Calculated properties

- an As vacancy with added F near the interface of Al2O3 on cation-terminated In0.5Ga0.5As(001), 2.0 Å into the In0.5Ga0.5As from interface 1, the upper cation-terminated (001) face of In0.5Ga0.5As against Al2O3: DFT-HSE06 (remark: one site in one model; includes a wider rearrangement of the stack; not checked against measurements) ΔE(passivation) with F₂ molecules as the source or sink of atoms, for εF at midgap in In₀.₅Ga₀.₅As (negative values exothermic) -3.49 eV, ΔE_pass for HF → 1/2 H₂ passivation (exothermic < 0), EF at midgap of In₀.₅Ga₀.₅As -0.59 eV
- the aqueous cleavage of the Si-N bond of SiF3-NHSi(OH)3 (a cluster model of silicon nitride) by acid hydrolysis with H3O⁺, 3 further explicit waters, etchant at 1 mol/L, associative path: LC-ωPBE-D3(BJ)/SMD//B3LYP-D4 (remark: this method missed its lab check) reactant-complex free energy at 25 °C, referenced to the free reactants 32.9 kJ/mol, free energy of the Si–O bond-forming transition state TS1 relative to the isolated reactants at 25 °C 56.3 kJ/mol, relative Gibbs energy of intermediate 1 (adduct, 25 °C, separated reactants = 0) 44.1 kJ/mol, Gibbs free energy change from the isolated reactants to the second transition state (hydrogen transfer) at 25 °C 53.9 kJ/mol, G(INT2, adduct) − G(separated reactants) at 25 °C 54.4 kJ/mol, G(TS3, H transfer) − G(isolated reactants) at 25 °C 53.4 kJ/mol
- [Cr(NO₃)₂(H₂O)₄]⁺ in aqueous solution, octahedral, quartet, ligand bound by 2 O; ligand, in any protonation state: nitrate: B3LYP-D4/C-PCM with no outer waters length of the O–H bond to the most positive H atom 0.974 Å, E_ZPE 353.4 kJ/mol, CN_Cr 6
- Si-H cleavage by HF₂⁻(aq) in SiH(OH)₂-H, 3 extra explicit H2O, [etchant] = 1 M, associative pathway: LC-ωPBE-D3(BJ)/SMD//B3LYP-D4 (remark: this method missed its lab check) reactant-complex free energy at 25 °C, referenced to the free reactants 11.8 kJ/mol, free energy of the Si–F bond-forming transition state TS1 relative to the isolated reactants at 25 °C 44.8 kJ/mol, Gibbs free energy change for forming the intermediate adduct from the separated reactants at 25 °C 26.8 kJ/mol, relative Gibbs energy of TS2 (Si-H cleavage and H transfer, 25 °C, separated reactants = 0) 60.8 kJ/mol, product-complex free energy at 25 °C, referenced to the free reactants -80.3 kJ/mol
- monoclinic ZrO₂ (space group P2₁/c), Nb_Zr-Hf_Zr, charge -1, spin 1, about C1 symmetry, nucleus: Nb with 7 O at 2.11 to 2.28 Å, part of the defect and with the most spin: r²SCAN on HSE06 geometries net spin within the atom's Voronoi cell 1.393 electrons
- the reaction AlHCl* → AlCl* + H* on Al-terminated NiAl(100): optB88-vdW//rev-vdW-DF2 (remark: the same calculation in rev-vdW-DF2 missed its lab check) Ea from the adsorbed reactant 0.36 eV
- bare Cu(110), ordered monolayer of the amine C18H39N (R-NH2 → RNH2*, R = octadecyl): rev-vdW-DF2 (remark: not checked against measurements; a thicker slab binds a little more weakly; a small difference, which magnifies errors) ΔE_rxn per additional molecule for a coverage change from 3.72 to 4.46 nm⁻² (exothermic if negative) -2.3 eV, ΔE_rxn per additional molecule for a coverage change from 4.46 to 5.58 nm⁻² (exothermic if negative) -1.6 eV
- MoBr₄(ads) on Si-terminated t-MoSi₂(112) (Mo precoverage = 19.4 nm⁻²), slab area 1.24 × 10⁻¹⁴ cm² per cell: rev-vdW-DF2 (remark: this method missed its lab check on clean surfaces; a bond is so stretched that an adsorbate may be little more than its pieces; an adsorbed state may be short-lived; it may split as it lands) adsorption energy E_ads (negative = bound) -8.03 eV